DFT results

1. Cu substituted at the Mo position in non-crystalline Mo2C, avg. over sites: PBEsol on r2SCAN geometries (remark: not checked against measurements; a learned potential made the glass; some hops end in hardly any well; sites were chosen for an easy hop of the host's atom) barrier to hop into a neighbouring Mo vacancy 0.45 eV, activation energy of the vacancy hop relative to Mo's own (barrier difference less binding) -0.60 eV